First-principles data

TiNb2Ru3 (P-3m1), (10-10) surface, 7.6 Å film / r2SCAN meta-GGA / density of states within about 0.2 eV of the Fermi level 0.759 states/eV per atom
CaPd3Au2 (R-3m), (0001) surface, 21.0 Å film / AM05 / density of states within about 0.2 eV of the Fermi level 0.493 states/eV per atom